clean AlAs(001)-c(4×4)β, reaction H2S(g) → SH* + H* (dissociative adsorption) at the two atoms of one dimer (bare As and bare As), the dimer is the middle one of its block, 1.28 nm² cell; r2SCAN+rVV10; saddle-point distance R(S···As) of the bond formed in the reaction 2.68 angstrom; saddle-point distance R(H···As) of the bond formed in the reaction 1.58 angstrom; TS bond length of the scissile S-H bond 2.11 angstrom; lower limit for the imaginary reaction-coordinate frequency of the activated complex 567 cm^-1